Calculations on the gas-phase protolysis Al(CH3)I2 + HI → AlI3 + CH4 with ωB97X-D3(BJ) yield a new Al–I bond length in the first product of 2.43 Å, a MBO of the newly formed Al–I bond in product 1 of 1.29, an Al Hirshfeld charge (first product) of 0.35 e, a H-C distance (new bond, second product) of 1.10 Å and a Mayer bond order of the new H-C bond in the second product of 1.00.